[LAK on r2SCAN+rVV10 geometries] 2H-MoSe2:N (P63/mmc, [N] = 3.2×10²⁰ cm⁻³, 1% of Se sites), neutral dopants periodically arranged in the layered bulk, cell fixed to the undoped r2SCAN+rVV10 one, spin-orbit interaction omitted (remark: not checked against measurements; its carriers are neither clearly free nor bound): net magnetic moment per dopant = 0.92 μB, local magnetic moment of N = 0.15 μB, spin magnetic moment on the atoms coordinating N = 0.03 μB
[LAK on r2SCAN geometries] InGaZnO4 (R3m) with V on 11.1% of the Ga sites (1.4×10²¹ cm⁻³), crystal with Ga and Zn in separate layers, periodic array of neutral dopants, at the undoped r2SCAN lattice, site symmetry m, no spin-orbit coupling (remark: not checked against measurements; another form is close in energy, and other methods may prefer it): net magnetic moment per dopant = 1.99 μB, local magnetic moment of V = 1.81 μB, spin magnetic moment on the atoms coordinating V = 0.03 μB
[LAK on r2SCAN geometries] Si3Ge (P-4m2) doped with vanadium to 7.5×10²⁰ cm⁻³ (6.25% of the germanium sites), ordered alloy, periodically repeated neutral dopants, lattice constants fixed at the undoped r2SCAN values, no SOC (remark: not checked against measurements): net magnetic moment per dopant = 1 μB, local magnetic moment of V = 1.19 μB, spin magnetic moment on the atoms coordinating V = -0.13 μB
[HSE06 on r2SCAN+rVV10 geometries] HfS2 (P-3m1) with P on 2.08% of the S sites (6.2×10²⁰ cm⁻³), neutral dopants periodically arranged in the layered bulk, cell fixed to the undoped r2SCAN+rVV10 one, spin-orbit interaction omitted (remark: not checked against measurements): net magnetic moment per dopant = 1 μB, local magnetic moment of P = 0.33 μB, spin magnetic moment on the atoms coordinating P = 0.04 μB